crystal; space group; case; method; result
MgY3Ag4; P4/mmm; In substituting for Ag, 1 in 16; r²SCAN; "lattice parameter a 5.044 angstrom; c 7.154 angstrom; mean dopant–neighbour distance over the 14 closest atoms 3.316 angstrom; change in average atomic volume 0.847 %"
MgSc2RuC; P4/mmm; neutral Sc vacancy, 30-atom cell; r²SCAN; "average nearest-neighbor outward relaxation at the defect site -0.084 angstrom; displacement d_max of the most displaced host atom 0.591 angstrom"
1T-SiTe2; -; -; r²SCAN+D3(BJ); DOS within ~0.4 eV of E_F 0.397 states/eV per atom
TaPtSe2Te2; P-3m1, no. 164; neutral vacant Se site, periodic cell with 24 atoms; r²SCAN+rVV10; "average nearest-neighbor outward relaxation at the defect site 0.043 angstrom; displacement d_max of the most displaced host atom 0.075 angstrom"